Compound; System; Theory; Remark; N-H bond length, charge state 0 [Å]; Harmonic N-H stretch wavenumber, charge state 0 [1/cm]; Fundamental N-H stretch frequency (anharmonic), charge state 0 [1/cm]; Harmonic ν̃(N–D) for defect charge 0 [1/cm]; Anharmonic N-D stretch wavenumber at charge state 0 [1/cm]
(N_O + H) near the a-SiO₂/a-InGaZnO₄ interface (model 2); 1.8 Å into the a-SiO₂ from interface 1; r2SCAN; "one site in one model; this method missed its lab check"; 1.017; 3485; 3339; 2547; 2468